DFT results

1. TiSn$_6$F$_{16}$ (space group C2/c, #15): r²SCAN, of the electrons alone, at long wavelengths birefringence magnitude 0.057, index of refraction 1.811
2. Yb$_2$Bi (space group I4/mmm, #139): a learned potential, at 300 K with vibrations, on a structure that the potential relaxed and DFT didn't finite-temperature volume V at room temperature (MLIP, vibrations included) 32.12 Å^3/atom
3. Li$_2$PtSi (space group F$\bar{4}$3m, #216): r²SCAN flat-surface solar absorptance 19 %, −ε′/ε″ (633 nm) 4.16, 633 nm reflectivity 89 %, visible light transmittance of a film 10 nm thick 63 %, variation of reflectance R with polarisation at 633 nm 0 points, intermediate principal plasma energy normalized to the largest 1
4. CuAu3 (space group Pm-3m): linear response in PBEsol λ$_{ep}$ 0.18
5. auric oxide (space group Fdd2, #43): HSE calculated min. direct gap 2.85 eV, calculated band gap including spin-orbit coupling 2.52 eV
6. YGaTeO6 (space group P312): HSE calculated min. direct gap 5.60 eV, mass density 5.78 g/cm3
7. AlS$_4$ (space group I4$_1$/amd, #141): time-dependent LDA energy of the dominant peak in the electron energy-loss spectrum from time-dependent DFT 19.4 eV
8. AgGaBr4 (space group P-42c): HSE06+D3 calculated min. direct gap 3.97 eV, mass density 4.34 g/cm3, formation energy with respect to competing phases -13 meV per atom